Crystal & Space group & Case & Functional & Result \\
\hline
boron nitride & P-6m2 & two-dimensional (2D) nanosheet, number of layers: 2 & DFT (PBEsol) & m$_h$* (harmonic average over directions) 1.288 m₀ \\
HZO (0 0 1) surface & P2$_1$/c & slab thickness = 10.7 Å & r2SCAN meta-GGA & ionization energy 6.82 eV \\